Relaxed structures from a DFT study of the C vacancy at the Si core of the 90° Shockley partial in SiC (F-43m)

They can include metastable forms and reference structures, such as a clean host or a free molecule. Learned potentials proposed many of the starting structures, and made any amorphous part.

The defect in the dipole's cell (C287Si288), relaxed in r2SCAN:
575
Lattice="15.0888 -15.1411 0.0158 16.9147 15.1411 -0.0209 0 0 12.3218" pbc="T T T"
C 12.054 -10.416 0.014
Si 13.836 -9.779 0.011
C 8.445 -7.878 0.024
C 13.825 -7.884 0.012
Si 15.609 -7.253 0.007
Si 10.247 -7.245 0.013
C 15.648 -5.363 0.009
C 20.929 -5.379 0.004
C 10.282 -5.337 0.011
Si 22.703 -4.787 0.021
Si 12.099 -4.72 0.013
Si 17.435 -4.731 0.003
Si 6.639 -4.648 0.022
C 22.756 -2.901 0.023
C 27.849 -2.919 0.007
C 12.205 -2.829 0.013
C 17.541 -2.842 0.001
C 6.598 -2.713 0.021
Si 2.889 -2.185 0.013
Si 14.038 -2.201 0.007
C 2.62 -0.3 0.024
C 14.283 -0.317 0.003
Si 0.813 0.325 0.001
C 16.27 2.211 -0.004
C 27.267 2.157 0.006
Si 18.074 2.845 -0.007
Si 29.043 2.829 -0.005
C 12.849 4.743 -0.001
C 18.152 4.738 0
C 23.548 4.686 0.031
Si 25.351 5.334 0.009
Si 14.617 5.367 0
Si 19.951 5.363 0.006
C 9.341 7.236 -0.006
C 14.632 7.248 0.004
C 19.975 7.267 0.004
Si 11.103 7.845 0.016
Si 16.4 7.886 0
Si 21.768 7.908 0.012
C 11.084 9.71 0.045
C 16.368 9.775 -0.004
C 21.759 9.824 0.004
Si 12.83 10.351 0.004
Si 18.135 10.414 -0.005
C 18.042 12.303 -0.013
Si 14.474 12.906 -0.017
Si 8.457 -2.117 0.147
Si 10.833 0.449 0.066
Si 23.542 2.759 0.066
Si 24.526 -2.325 0.17
C 25.058 -0.501 0.607
Si 8.63 0.188 1.079
C 26.592 -0.495 1.316
C 8.403 2.188 1.416
C 13.051 -12.936 1.547
Si 14.812 -12.294 1.548
C 14.737 -10.405 1.55
C 20.023 -10.352 1.527
Si 16.504 -9.768 1.545
C 16.491 -7.882 1.546
C 21.775 -7.882 1.534
Si 23.547 -7.298 1.546
Si 18.261 -7.245 1.542
C 18.293 -5.365 1.543
Si 20.069 -4.751 1.544
C 20.152 -2.867 1.539
Si 16.698 -2.204 1.54
C 22.172 -0.381 1.488
C 16.931 -0.317 1.525
Si 13.459 0.324 1.545
Si 18.757 0.313 1.497
Si 30.175 0.311 1.51
Si 3.5 0.358 1.539
C 3.255 2.238 1.524
C 13.625 2.212 1.533
C 18.955 2.202 1.527
Si 15.41 2.846 1.535
Si 20.791 2.807 1.533
Si 4.968 2.926 1.51
Si 10.154 2.872 1.509
C 10.196 4.745 1.526
C 15.487 4.733 1.539
C 20.845 4.713 1.544
C 26.243 4.666 1.543
Si 6.694 5.401 1.5
Si 11.97 5.354 1.539
Si 17.27 5.369 1.539
C 17.292 7.261 1.54
Si 13.742 7.862 1.545
Si 19.075 7.898 1.542
C 13.714 9.742 1.547
C 19.053 9.797 1.538
Si 15.465 10.392 1.536
Si 20.837 10.449 1.541
C 15.375 12.279 1.524
Si 17.115 12.931 1.523
C 16.89 14.822 1.515
Si 11.132 -9.807 1.557
C 11.133 -7.892 1.558
Si 12.932 -7.257 1.555
Si 7.547 -7.228 1.567
C 12.972 -5.356 1.558
C 23.544 -5.449 1.557
C 7.563 -5.294 1.562
Si 25.294 -4.842 1.623
Si 9.398 -4.713 1.559
Si 14.776 -4.73 1.551
C 3.851 -2.792 1.558
C 9.487 -2.84 1.562
C 14.884 -2.838 1.552
Si 21.927 -2.272 1.552
Si 26.968 -2.332 1.554
Si 11.35 -2.182 1.554
Si 5.645 -2.108 1.568
C 11.685 -0.304 1.559
C 5.391 -0.223 1.56
Si 26.268 2.727 1.553
Si 22.653 5.333 1.57
C 11.981 7.224 1.552
C 22.67 7.258 1.554
C 25.266 -2.998 1.714
C 24.382 2.108 1.657
Si 23.92 0.232 1.869
C 9.105 -0.323 2.923
C 29.279 -0.338 3.01
Si 21.339 0.27 3.017
Si 27.402 0.263 2.963
Si 7.567 2.903 2.983
C 7.578 4.773 3.022
C 15.713 -12.925 3.086
Si 17.461 -12.282 3.086
C 12.05 -10.425 3.094
C 17.392 -10.399 3.084
Si 13.833 -9.783 3.09
Si 19.144 -9.752 3.077
C 8.444 -7.886 3.105
C 13.824 -7.889 3.092
C 19.129 -7.881 3.081
Si 15.608 -7.255 3.087
Si 20.895 -7.273 3.075
Si 10.245 -7.25 3.106
C 15.648 -5.365 3.088
C 20.905 -5.415 3.082
C 10.275 -5.341 3.113
Si 22.672 -4.847 3.089
Si 12.09 -4.716 3.105
Si 17.433 -4.732 3.084
Si 6.66 -4.635 3.105
C 22.679 -3.021 3.088
C 27.851 -2.907 3.101
C 12.183 -2.814 3.117
C 17.537 -2.845 3.081
C 6.662 -2.668 3.103
Si 2.88 -2.191 3.086
Si 14.029 -2.197 3.098
Si 19.327 -2.222 3.076
Si 8.63 -2.139 3.079
C 2.641 -0.3 3.069
C 14.27 -0.312 3.099
C 19.544 -0.333 3.055
Si 0.83 0.326 3.062
Si 10.836 0.333 3.09
Si 16.088 0.323 3.078
C 10.997 2.22 3.054
C 16.273 2.21 3.073
C 21.655 2.158 3.096
C 27.242 2.162 3.066
C 5.805 2.354 3.057
Si 12.771 2.845 3.071
Si 18.078 2.841 3.071
Si 29.031 2.817 3.062
C 12.837 4.725 3.079
C 18.154 4.736 3.077
C 23.544 4.682 3.131
Si 25.351 5.327 3.091
Si 9.336 5.378 3.061
Si 14.61 5.358 3.079
Si 19.953 5.36 3.083
C 9.337 7.237 3.075
C 14.627 7.24 3.083
C 19.978 7.267 3.082
Si 11.105 7.836 3.098
Si 16.396 7.882 3.08
Si 21.773 7.909 3.09
C 11.092 9.691 3.126
C 16.364 9.771 3.076
C 21.769 9.834 3.082
Si 12.828 10.353 3.093
Si 18.13 10.41 3.075
C 18.036 12.3 3.064
Si 14.468 12.914 3.055
Si 6.021 0.51 3.193
Si 23.53 2.758 3.186
Si 24.36 -2.35 3.266
C 23.845 -0.514 3.731
Si 8.114 0.495 4.245
C 22.304 -0.501 4.403
C 26.735 -0.382 4.548
C 8.431 2.311 4.533
C 13.036 -12.94 4.623
Si 14.806 -12.301 4.625
C 14.732 -10.41 4.63
C 20.024 -10.36 4.622
Si 11.151 -9.787 4.639
Si 16.5 -9.772 4.625
C 11.145 -7.885 4.642
C 16.488 -7.885 4.626
C 21.779 -7.887 4.611
Si 12.938 -7.253 4.635
Si 23.547 -7.291 4.63
Si 7.545 -7.233 4.645
Si 18.257 -7.249 4.62
C 12.979 -5.357 4.637
C 18.288 -5.371 4.623
C 23.547 -5.434 4.64
C 7.554 -5.303 4.646
Si 20.062 -4.764 4.62
Si 14.78 -4.73 4.63
C 20.138 -2.891 4.619
C 3.814 -2.828 4.626
C 14.891 -2.841 4.63
Si 21.909 -2.329 4.61
Si 26.963 -2.275 4.631
Si 16.7 -2.203 4.622
Si 5.584 -2.144 4.631
C 16.929 -0.317 4.615
Si 3.422 0.339 4.635
Si 13.426 0.335 4.646
Si 18.736 0.317 4.599
Si 30.155 0.308 4.567
C 3.248 2.232 4.615
C 13.626 2.217 4.615
C 18.942 2.206 4.614
Si 15.413 2.845 4.613
Si 20.771 2.821 4.62
Si 26.337 2.806 4.639
Si 4.97 2.913 4.609
Si 10.185 2.893 4.589
C 15.487 4.733 4.618
C 20.836 4.722 4.628
C 26.278 4.71 4.627
C 10.21 4.759 4.601
Si 6.697 5.39 4.578
Si 11.978 5.364 4.621
Si 17.27 5.365 4.618
C 11.986 7.23 4.635
C 17.289 7.256 4.619
C 22.665 7.26 4.635
Si 13.747 7.864 4.625
Si 19.07 7.888 4.621
C 13.719 9.739 4.626
C 19.04 9.782 4.616
Si 15.465 10.395 4.615
Si 20.819 10.425 4.619
C 15.374 12.286 4.601
Si 17.116 12.932 4.6
C 16.894 14.825 4.577
Si 25.303 -4.831 4.681
Si 9.374 -4.679 4.654
C 25.281 -2.978 4.738
C 9.416 -2.756 4.672
Si 11.303 -2.16 4.669
C 5.168 -0.281 4.659
C 11.574 -0.275 4.693
C 24.555 2.141 4.742
Si 22.645 5.342 4.651
Si 24.989 0.258 4.954
C 7.819 -0.285 5.967
Si 21.511 0.261 6.047
Si 8.325 -2.139 6.127
C 19.631 -0.336 6.1
C 29.364 -0.34 6.124
Si 27.569 0.262 6.081
C 21.687 2.16 6.137
C 5.866 2.26 6.132
C 11.063 2.341 6.147
Si 7.581 2.934 6.083
C 7.574 4.79 6.115
Si 9.341 5.384 6.139
C 18.035 12.299 6.147
Si 14.475 12.907 6.143
C 15.704 -12.926 6.167
Si 17.451 -12.281 6.164
C 12.054 -10.418 6.179
C 17.391 -10.394 6.163
Si 13.836 -9.78 6.173
Si 19.143 -9.736 6.153
C 8.444 -7.88 6.187
C 13.826 -7.885 6.175
C 19.135 -7.864 6.158
Si 15.609 -7.253 6.169
Si 20.907 -7.254 6.153
Si 10.244 -7.243 6.181
C 15.649 -5.363 6.171
C 20.93 -5.38 6.162
C 10.278 -5.333 6.18
Si 22.703 -4.788 6.179
Si 6.604 -4.693 6.183
Si 12.096 -4.718 6.177
Si 17.435 -4.73 6.164
C 22.756 -2.901 6.182
C 27.849 -2.918 6.168
C 6.528 -2.802 6.178
C 12.201 -2.827 6.177
C 17.542 -2.841 6.162
Si 2.878 -2.193 6.172
Si 14.037 -2.199 6.169
Si 19.339 -2.219 6.152
C 2.613 -0.306 6.18
C 14.291 -0.315 6.163
Si 0.81 0.323 6.159
Si 16.088 0.323 6.15
Si 6.045 0.365 6.16
C 16.272 2.212 6.156
C 27.266 2.157 6.168
Si 18.074 2.844 6.154
Si 23.542 2.758 6.227
Si 29.043 2.828 6.157
Si 12.817 2.894 6.155
C 18.15 4.735 6.16
C 23.547 4.684 6.192
C 12.863 4.761 6.162
Si 25.351 5.332 6.171
Si 14.625 5.376 6.161
Si 19.948 5.357 6.166
C 9.34 7.239 6.153
C 14.636 7.254 6.165
C 19.967 7.255 6.165
Si 11.104 7.849 6.176
Si 16.401 7.888 6.16
Si 21.757 7.891 6.172
C 11.084 9.712 6.206
C 16.366 9.775 6.157
C 21.734 9.792 6.163
Si 12.83 10.353 6.165
Si 18.131 10.41 6.155
Si 24.526 -2.325 6.33
Si 10.908 0.495 6.296
C 25.058 -0.5 6.767
Si 8.8 0.514 7.333
C 26.593 -0.495 7.477
C 22.171 -0.38 7.649
C 8.439 2.328 7.611
C 13.051 -12.937 7.708
Si 14.811 -12.295 7.709
C 14.737 -10.406 7.71
C 20.024 -10.356 7.679
Si 11.131 -9.803 7.721
Si 16.504 -9.768 7.705
C 11.132 -7.884 7.723
C 16.492 -7.882 7.706
C 21.774 -7.876 7.69
Si 12.933 -7.254 7.717
Si 23.547 -7.293 7.705
Si 7.547 -7.225 7.729
Si 18.262 -7.244 7.7
C 12.972 -5.355 7.72
C 18.295 -5.364 7.703
C 23.545 -5.445 7.716
C 7.554 -5.29 7.721
Si 20.07 -4.752 7.703
Si 9.372 -4.652 7.695
Si 14.777 -4.729 7.712
C 20.153 -2.867 7.699
C 3.829 -2.809 7.72
C 14.885 -2.837 7.712
C 9.412 -2.722 7.655
Si 21.927 -2.272 7.713
Si 26.969 -2.331 7.715
Si 11.34 -2.153 7.702
Si 16.7 -2.202 7.701
Si 5.612 -2.138 7.733
C 5.317 -0.252 7.747
C 11.749 -0.301 7.749
C 16.936 -0.316 7.685
Si 3.47 0.349 7.711
Si 13.496 0.326 7.718
Si 18.76 0.313 7.658
Si 30.175 0.311 7.671
C 3.251 2.234 7.684
C 13.642 2.218 7.698
C 18.957 2.202 7.688
Si 26.268 2.728 7.715
Si 15.42 2.849 7.699
Si 20.792 2.807 7.694
Si 4.969 2.917 7.658
Si 10.193 2.947 7.676
C 15.493 4.737 7.701
C 20.845 4.713 7.705
C 26.243 4.669 7.705
C 10.216 4.795 7.692
Si 22.653 5.333 7.731
Si 6.69 5.411 7.653
Si 11.986 5.379 7.7
Si 17.273 5.369 7.701
C 11.989 7.242 7.714
C 17.291 7.261 7.702
C 22.669 7.257 7.715
Si 13.749 7.872 7.706
Si 19.073 7.894 7.703
C 13.717 9.749 7.709
C 19.045 9.79 7.699
Si 15.467 10.395 7.698
Si 20.825 10.435 7.701
C 15.376 12.281 7.686
Si 17.115 12.931 7.686
C 16.89 14.822 7.676
Si 25.295 -4.84 7.784
C 24.382 2.109 7.819
C 25.267 -2.996 7.875
Si 23.92 0.233 8.03
C 9.076 -0.251 9.082
Si 27.403 0.264 9.124
Si 7.56 2.969 9.147
C 15.711 -12.925 9.247
Si 17.457 -12.28 9.244
C 17.392 -10.397 9.242
Si 19.144 -9.747 9.23
C 19.13 -7.878 9.238
Si 15.61 -7.255 9.247
Si 20.896 -7.27 9.236
C 15.65 -5.365 9.248
C 20.906 -5.413 9.243
Si 17.435 -4.732 9.244
C 22.679 -3.019 9.249
C 17.538 -2.845 9.241
Si 19.328 -2.221 9.237
Si 8.6 -2.075 9.234
C 2.626 -0.3 9.243
C 19.545 -0.332 9.216
C 29.28 -0.337 9.171
Si 0.823 0.325 9.229
Si 10.858 0.349 9.247
Si 16.103 0.324 9.244
Si 21.34 0.271 9.179
C 11.008 2.239 9.212
C 16.28 2.213 9.237
C 27.242 2.163 9.227
C 5.803 2.376 9.211
Si 18.082 2.843 9.233
Si 29.032 2.818 9.223
Si 12.783 2.853 9.231
C 12.844 4.734 9.239
C 18.157 4.738 9.239
C 7.57 4.819 9.188
Si 9.338 5.402 9.226
Si 14.616 5.362 9.24
Si 19.956 5.363 9.244
C 14.63 7.244 9.244
C 9.338 7.254 9.238
C 19.98 7.27 9.243
Si 16.398 7.884 9.242
C 16.366 9.772 9.239
C 21.77 9.839 9.243
Si 18.131 10.411 9.238
C 18.035 12.3 9.229
Si 14.469 12.916 9.217
C 12.051 -10.423 9.254
Si 13.834 -9.783 9.25
C 8.444 -7.875 9.267
C 13.826 -7.888 9.253
Si 10.238 -7.223 9.261
C 10.26 -5.286 9.26
Si 22.673 -4.846 9.251
Si 12.088 -4.703 9.259
Si 6.66 -4.622 9.264
C 27.852 -2.904 9.263
C 12.175 -2.809 9.266
C 6.656 -2.651 9.263
Si 2.878 -2.19 9.255
Si 14.031 -2.192 9.254
C 14.299 -0.309 9.268
Si 5.979 0.522 9.331
C 21.656 2.16 9.258
Si 23.531 2.76 9.348
C 23.545 4.687 9.293
Si 25.352 5.333 9.253
Si 11.108 7.846 9.26
Si 21.775 7.914 9.251
C 11.094 9.698 9.288
Si 12.83 10.357 9.255
Si 24.36 -2.348 9.428
C 23.846 -0.513 9.892
Si 8.028 0.59 10.389
C 22.305 -0.501 10.564
C 26.735 -0.381 10.709
Si 30.154 0.309 10.731
C 8.419 2.371 10.678
Si 10.179 2.906 10.741
Si 6.695 5.406 10.747
C 16.891 14.826 10.743
C 13.037 -12.939 10.784
Si 14.806 -12.3 10.787
C 14.734 -10.409 10.79
C 20.02 -10.34 10.778
Si 11.15 -9.782 10.795
Si 16.502 -9.771 10.785
C 11.144 -7.875 10.793
C 16.489 -7.885 10.787
C 21.778 -7.876 10.779
Si 23.548 -7.285 10.796
Si 7.549 -7.219 10.808
Si 12.939 -7.25 10.792
Si 18.259 -7.249 10.781
C 12.978 -5.354 10.792
C 18.289 -5.371 10.784
C 23.547 -5.429 10.804
C 7.562 -5.279 10.806
Si 20.063 -4.764 10.782
Si 25.304 -4.828 10.843
Si 14.78 -4.73 10.789
Si 9.372 -4.64 10.821
C 20.138 -2.89 10.781
C 3.835 -2.812 10.793
C 14.89 -2.841 10.788
C 9.42 -2.68 10.849
Si 21.909 -2.328 10.771
Si 26.963 -2.274 10.793
Si 11.316 -2.153 10.821
Si 16.701 -2.203 10.783
Si 5.612 -2.11 10.799
C 5.173 -0.254 10.826
C 11.594 -0.278 10.831
C 16.935 -0.317 10.782
Si 3.42 0.348 10.803
Si 13.436 0.336 10.801
Si 18.739 0.317 10.763
C 3.244 2.239 10.773
C 13.625 2.217 10.777
C 18.945 2.208 10.777
Si 15.414 2.846 10.776
Si 20.773 2.823 10.782
Si 26.338 2.808 10.8
Si 4.957 2.941 10.758
C 15.488 4.734 10.78
C 20.839 4.726 10.789
C 26.279 4.713 10.787
C 10.212 4.769 10.761
Si 22.648 5.348 10.814
Si 11.978 5.367 10.781
Si 17.272 5.368 10.78
C 11.987 7.233 10.796
C 17.292 7.259 10.781
C 22.669 7.271 10.797
Si 13.748 7.865 10.786
Si 19.075 7.895 10.783
C 13.72 9.74 10.788
C 19.049 9.79 10.778
Si 15.466 10.396 10.777
Si 20.831 10.44 10.781
C 15.375 12.286 10.764
Si 17.117 12.934 10.764
C 25.281 -2.976 10.9
C 24.556 2.143 10.904
Si 24.989 0.259 11.115
Si 21.512 0.261 12.209
Si 27.568 0.262 12.243
Si 7.577 2.937 12.249
C 15.706 -12.924 12.329
Si 17.453 -12.277 12.326
C 17.391 -10.391 12.325
Si 19.143 -9.732 12.318
C 19.135 -7.861 12.322
Si 20.906 -7.252 12.32
Si 19.339 -2.219 12.313
C 19.632 -0.336 12.263
C 29.362 -0.34 12.287
Si 16.085 0.323 12.313
Si 6.109 0.474 12.264
C 21.687 2.161 12.299
C 5.843 2.325 12.281
C 11.026 2.295 12.296
Si 12.791 2.872 12.314
C 7.577 4.792 12.285
Si 9.34 5.379 12.303
